First-principles data

Calculations on Ge-doped polar orthorhombic Hf0.5Zr0.5O2 (Pca2₁) with Ge on 18.8% of cation sites (stress-free, one quasi-random Hf13Zr13Ge6O64 cell, uniform polarization reversal through the tetragonal structure) with HSE06 on r2SCAN+rVV10 geometries (remark: not checked against measurements; the polar phase is strongly distorted; the tetragonal structure is distorted; the reversed state isn't stable) yield an energy barrier to the tetragonal phase of 8.9 meV per formula unit.
Calculations on the reaction CH3CH2CH3* → CH3CH2CH2* + H* on Si-terminated Mo3Si(110) with rev-vdW-DF2 (remark: the barrier may be too low, as DFT didn't follow the whole path) yield a stretched C-H bond length in the TS geometry (bond breaking) of 1.76 Å, an abs(ν_imag) at the TS, rigid slab of 218 cm-1, a q_ads(TS), net Bader charge of -0.63 e and a zero-point energy correction to the forward activation energy of -0.11 eV.
Calculations on Se_O in monoclinic HfO2 (on the O site with 4 Hf neighbours at a mean 2.20 Å, net spin 0 μB at charge +4 and 1 μB at charge +3, in a metastable form at charge +3) with r2SCAN + one-dimensional multiphonon theory with HSE06 coupling (remark: it has rearranged away from the named sites; one charge is never the lowest (negative U); from an extrapolated curve; other routes probably dominate; such values missed their lab check badly, and real capture can be far faster) yield a σn(T = 300 K) for direct multiphonon capture of an electron at a defect of charge +4 of 2e-15 cm².
With RPBE//rev-vdW-DF2, we obtain for the reaction Ti(CH3)2Cp2(g) + 2 SiH3CH3(g) → TiSi2(s) + 14/5 CpH(g) + 28/5 H2(g) (remark: this method missed its lab check, putting depositions too far uphill) a reaction energy (electronic) of 2.66 eV, a ΔG at 200 °C with each gas at 1 bar of -0.97 eV, a ΔG at 300 °C with each gas at 1 bar of -1.60 eV and a ΔG at 400 °C with each gas at 1 bar of -2.22 eV.
With DD-RSH-CAM, we obtain for interstitial Na in α-SnO (space group P4/nmm) a minimum Na–O interatomic distance in charge state +1 of 2.34 Å.
Calculations on the reaction [C2H3O2]* + Ta(NMe2)5 → NMe2* + [C2H3O2]Ta(NMe2)4 (Ta(NMe2)5 = pentakis(dimethylamido)tantalum) at a full inhibitor layer of acetic acid (bound by AcOH + OH* → C2H3O2* + H2O; 0.7 per nm²) on SiOCH model surface of methylated a-SiO2 (2.8 Si-CH3/nm², 1.4 OH/nm²) (1.45 nm² cell, gas at 10 Pa) with transition-state theory on r2SCAN+rVV10 (remark: not checked against measurements; one patch of a glass that a learned potential made; the slab may have a lower form; with estimated vibrations) yield a base-10 logarithm of the Arrhenius A factor for reaction from the adsorbed precursor state in s⁻¹ at 250 °C of 13.9 and a log10 of the rate constant from the adsorbed state in s⁻¹ at 250 °C of -5.8.
With a collision-limit estimate on PBE0-D3(BJ), we obtain for the gas-phase reaction SiF → Si + F (remark: not checked against measurements) an upper-bound log10 k(p→∞) at 200 °C, with k in s⁻¹ of -48.2, an upper-bound log10 k(p→∞) at 300 °C, with k in s⁻¹ of -37.1 and an upper-bound log10 k(p→∞) at 400 °C, with k in s⁻¹ of -29.3.
With HSE06, we obtain for β1-Cu3Al (space group Fm-3m) (remark: not checked against measurements; the lattice has imaginary phonons at 295 K in one or more functionals) a total Fermi surface area, summed over both spins of 43.0 Å⁻², a ⟨vF⟩ of 15.1 ×10⁵ m/s and a N(EF) of 0.215 states/(eV atom).
Calculations on Br-atom loss on electron ionization of gaseous PbBr2 (products: PbBr⁺ + Br + 2 e⁻) with ωB97M-V//ωB97X-D3(BJ) (remark: not checked against measurements) yield a thermodynamic threshold (T = 0 K) of 10.12 eV.
With transition-state theory on CCSD(T)//PBE0-D3(BJ) with Lindemann falloff, we obtain for the gas-phase reaction SiCl3CH2CHCH2 → CH2CHCH2Cl + SiCl2 (remark: the same calculation in ωB97M-V missed its lab check on main-group rates) a log10 of the rate constant in s⁻¹ at 300 °C in 100 Pa of N2 of -18.2.
Calculations on the reaction Si-CH3 + H2O → Si-OH + CH4 of one molecule with one Si-CH3 bond in porous OSG low-k dielectric (SiCOH) with Si:CH3 = 3:2 (represented by Si27C18O45H54) (at one 1.83 Å bond picked for a low transition state, with the attacked Si bonded to 3 O and 1 C, and the leaving C to 3 H and 1 Si at angles of 110°, 110° and 112° to the bond, with the molecule beside it, before it reacts) with r2SCAN+rVV10 (remark: the glass is a bond-switching model) yield a Bader effective charge of the Si being attacked of 3.15 e, a partial charge (Bader) on the leaving C of -0.78 e, an atoms-in-molecules (AIM) net charge of the molecule's oxygen of -1.25 e and a net atomic charge of the transferred H from Bader analysis of 0.60 e.
Calculations on the C_Si–O_N pair in β-Si3N4 (space group P6_3/m, #176) (charge +1, on the N site with 3 Si at 1.73 Å) with r²SCAN (remark: such values missed their lab check) yield an initial-state Si 2p core-level shift (CLS) in binding energy vs. pristine bulk, mean over 2 atoms 3.2 Å from the defect centre of 0.76 eV, an initial-state Si 2p core-level shift (CLS) in binding energy vs. pristine bulk, mean over 2 atoms 3.5 Å from the defect centre of 0.69 eV, an initial-state N 1s core-level shift (CLS) in binding energy vs. pristine bulk, mean over 2 atoms 3.7 Å from the defect centre of 0.31 eV and a N 1s EB(defective) − EB(pristine) in the initial-state picture for an atom 3.9 Å from the defect centre of 0.21 eV.